Simulation summary

When Rh(CH₂CHCH₂)* → Rh* + CH₂CHCH₂* on the Rh(111) surface is calculated with harmonic transition-state theory on optB88-vdW//rev-vdW-DF2 (remark: the same calculation in rev-vdW-DF2 missed its lab check on barriers), the log10 of the forward rate constant in s⁻¹ (200 °C) is 8.1, the log10 of the forward rate constant in s⁻¹ (300 °C) is 8.8, the log10 of the forward rate constant in s⁻¹ (400 °C) is 9.2 and the log10 of the backward rate constant in s⁻¹ (300 °C, per site at unit coverages) is 10.5.

When HCOOH* → COOH* + H* on ethylbenzene-precovered Ru(0001) (1.3 molecules/nm²) (1.59 nm² cell, PhEt: ethylbenzene) is calculated with harmonic transition-state theory on r2SCAN+rVV10//rev-vdW-DF2 (remark: the same calculation in rev-vdW-DF2 missed its lab check on clean surfaces' barriers), the log10 of the forward rate constant in s⁻¹ (200 °C) is 13.0, the log10 of the forward rate constant in s⁻¹ (300 °C) is 13.0, the log10 of the forward rate constant in s⁻¹ (400 °C) is 12.9 and the log10 of the backward rate constant in s⁻¹ (300 °C, per site at unit coverages) is 1.9.

When the reaction SiCl2* → SiCl* + Cl* on Mo(111) is calculated with harmonic transition-state theory on r2SCAN+rVV10//rev-vdW-DF2 (remark: the same calculation in rev-vdW-DF2 missed its lab check on barriers; further bonds break past the saddle), the log10 of the forward rate constant in s⁻¹ (200 °C) is 11.7, the log10 of the forward rate constant in s⁻¹ (300 °C) is 11.9, the log10 of the forward rate constant in s⁻¹ (400 °C) is 12.0, the log10 of the backward rate constant in s⁻¹ (300 °C, per site at unit coverages) is -1.9 and the log10 of the reaction probability per collision from the gas (300 °C) is 0.0.

When cyclo[C(O)CCCHCHCHCHCH]* → CCCHCHCHCHCHCO* on Cu(111) is calculated with harmonic transition-state theory on r2SCAN+rVV10//rev-vdW-DF2 (remark: the same calculation in rev-vdW-DF2 missed its lab check on barriers; a lower path, on which other bonds change too, may exist), the log10 of the forward rate constant in s⁻¹ (200 °C) is -2.2, the log10 of the forward rate constant in s⁻¹ (300 °C) is 0.5, the log10 of the forward rate constant in s⁻¹ (400 °C) is 2.4 and the log10 of the backward rate constant in s⁻¹ (300 °C) is 0.7.

When breakdown of CH₃C(CH)O already adsorbed on iridium (211) into CH₃CO* and CH* is calculated with harmonic transition-state theory on rev-vdW-DF2 (remark: this method missed its lab check on barriers), the log10 of the forward rate constant in s⁻¹ (200 °C) is 2.5, the log10 of the forward rate constant in s⁻¹ (300 °C) is 4.3, the log10 of the forward rate constant in s⁻¹ (400 °C) is 5.5 and the log10 of the backward rate constant in s⁻¹ (300 °C, per site at unit coverages) is -1.0.

We ran harmonic transition-state theory on optB88-vdW//rev-vdW-DF2 on the reaction NH* + O* → OH* + N* on Al/Rh-terminated RhAl(110) (remark: the same calculation in rev-vdW-DF2 missed its lab check on barriers) and found that its log10 of the forward rate constant in s⁻¹ (200 °C, per site at unit coverages) is -8.9, its log10 of the forward rate constant in s⁻¹ (300 °C, per site at unit coverages) is -5.1, its log10 of the forward rate constant in s⁻¹ (400 °C, per site at unit coverages) is -2.5 and its log10 of the backward rate constant in s⁻¹ (300 °C, per site at unit coverages) is 3.7.

When the decomposition of surface-bound SiHOCH(CH₃)₂ to surface-bound CH₃CH(CH₃)O and SiH on silicon-terminated C54-TiSi₂(111) is calculated with harmonic transition-state theory on r2SCAN+rVV10//rev-vdW-DF2 (remark: the same calculation in rev-vdW-DF2 missed its lab check on barriers), the log10 of the forward rate constant in s⁻¹ (200 °C) is 4.5, the log10 of the forward rate constant in s⁻¹ (300 °C) is 5.8, the log10 of the forward rate constant in s⁻¹ (400 °C) is 6.7 and the log10 of the backward rate constant in s⁻¹ (300 °C, per site at unit coverages) is 7.8.